DFT results

1. orthorhombic Mo4Al3 (Fmmm): r2SCAN+SOC density of states within about 0.2 eV of the Fermi level 0.534 states/eV per atom
2. TmCsTe2 (R-3m): LDA density of states within about 0.2 eV of the Fermi level 3.855 states/eV per atom, mean Fermi velocity 0.473 10⁵ m/s, spin polarisation near the Fermi level -88.39 %, largest spin moment on one atom 1.474 μB
3. orthorhombic Sr2SnSb2 (Immm): r2SCAN density of states within about 0.2 eV of the Fermi level 0.332 states/eV per atom
4. orthorhombic ZrNb3Si2 (Fmm2), +2% biaxial strain in the (010) plane: v2-sregTM density of states within about 0.2 eV of the Fermi level 0.685 states/eV per atom
5. orthorhombic Ni3O4 (Cmmm): r2SCAN density of states within about 0.2 eV of the Fermi level 0.787 states/eV per atom
6. Ti2Co3Ga (R-3m): WC density of states within about 0.2 eV of the Fermi level 0.991 states/eV per atom
7. NaCl-type HgO, at 16 GPa: MS2 density of states within about 0.2 eV of the Fermi level 0.349 states/eV per atom, mean Fermi velocity 3.453 10⁵ m/s
8. tetragonal SrPd2Pb2 (P4/nmm): PBEsol density of states within about 0.2 eV of the Fermi level 0.549 states/eV per atom
9. tetragonal KAu2PO4 (I-42m), on the lattice of KAg2PO4: PBEsol density of states within about 0.2 eV of the Fermi level 0.107 states/eV per atom
10. orthorhombic AgIn3Sb3 (Fmm2), on the lattice of CuIn3Sb3: PBEsol density of states within about 0.2 eV of the Fermi level 0.496 states/eV per atom
11. MnFe5In4 (P4/mmm): OFR2 density of states within about 0.2 eV of the Fermi level 0.982 states/eV per atom, spin polarisation near the Fermi level -47.32 %, largest spin moment on one atom 2.247 μB
12. Ti4CuAl (P4/mmm), -0.75% biaxial strain in the (110) plane: r2SCAN density of states within about 0.2 eV of the Fermi level 0.802 states/eV per atom, energy relative to the unstrained cell 1.135 meV/atom, mean in-plane stress, positive in tension -1.350 GPa